Calculations on the (10-11) face of Ru3CoLu2 (R-3m) with DFT (r2SCAN) yield a workfunction of 3.01 eV.
In the lab, Mg2SnS4 (Pnma) shows a band gap of 2.05 eV (orthorhombic, approximate). With hybrid DFT (HSE06), we obtain for Mg2SnS4 (Pnma) a theoretical smallest direct band-gap energy E_g,dir of 3.25 eV and a theoretical SOC-corrected band gap of 3.23 eV.